Computed values

A (010) slab of monoclinic AlB3N3P (No. 8) (5.6-Å-thick slab) was studied in PET-MAD-S 1.6 (machine-learned potential), where its surface energy equals 1.1 J/m².